Calculated properties

crystal & system & method & Ge(central)–Sn(leaving) bond length [Å] & absolute value of the imaginary frequency [cm-1] \\
\hline
second saddle point on the aqueous H$_2$O$_2$ oxidation pathway of the Ge-Sn bond of GeF$_3$-SnH$_3$, a cluster model of GeSn & 3 further explicit waters, etchant at 1 mol/L, multistep oxidation; at this point: Sn-O forms, Ge-Sn breaks and Ge-O breaks & B3LYP-D4/C-PCM & 3.033 & 143 \\